With HISS, we obtain for the (11$\bar{2}$0) surface plane of LuTeH (P$\bar{6}$m2) (7.7 Å thick) a calculated VBM–CBM gap of 2.5 eV.